Simulation summary

When a sheet of TiSnTe4 is calculated with DFT-PBE, the WF is 5.21 eV.
When a sheet of TiMoTe4 (titanium molybdenum telluride) (uniaxial ε = +2% along the shortest lattice translation) is calculated with r2SCAN+rVV10 (remark: doubtful), the WF is 5.18 eV.
We ran PW91 on a sheet of MoVS4 (molybdenum vanadium sulfide) (-1.6% in-plane uniaxial strain perpendicular to the shortest lattice vector) and found that its WF is 5.89 eV.
When a sheet of ZnSiS3 is calculated with rev-vdW-DF2 (remark: doubtful), the WF is 5.44 eV.
We ran DFT-PBE on a sheet of HfSnSe2S2 (uniaxially strained in-plane by +1.6%, normal to a shortest lattice vector, remaining dimensions unchanged) (remark: doubtful) and found that its WF is 6.03 eV.
We ran DFT-PBEsol on a sheet of vanadium(III) oxybromide (uniaxial ε = +2% along the shortest lattice translation) and found that its WF is 4.94 eV.
When a sheet of TiVS4 (titanium vanadium sulfide) (at the lattice parameters of HfVS4) is calculated with DFT-PBE, the WF is 5.95 eV.
We ran DFT-PBEsol on a sheet of MoReSe4 (molybdenum rhenium selenide) and found that its WF is 4.35 eV.
When a sheet of SnZrSe2Te2 is calculated with MS2, the WF is 5.61 eV.
When a sheet of HfTiSe2Te2 is calculated with DFT-PBE, the WF is 4.83 eV.
We ran DFT-r2SCAN on a sheet of SnGeBi4Se8 (+2% biaxial strain in its plane) (remark: doubtful) and found that its WF is 5.91 eV.
We ran DFT-PBE on a sheet of TaMoSe4 (tantalum molybdenum selenide) (+3% in-plane uniaxial strain perpendicular to the shortest lattice vector) and found that its WF is 5.43 eV.
We ran WC on a sheet of Nb4SiS4 (remark: doubtful) and found that its WF is 5.41 eV.
When a sheet of LuNbS6 (lutetium niobium sulfide) (+1.5% in-plane uniaxial strain perpendicular to the shortest lattice vector) is calculated with DFT-PBEsol, the WF is 5.86 eV.
When a sheet of Ga2Se2Te is calculated with DFT-PBE (remark: doubtful), the WF is 5.07 eV.
We ran DFT-PBEsol on a sheet of Sb4S3Te3 (remark: doubtful) and found that its WF is 4.96 eV.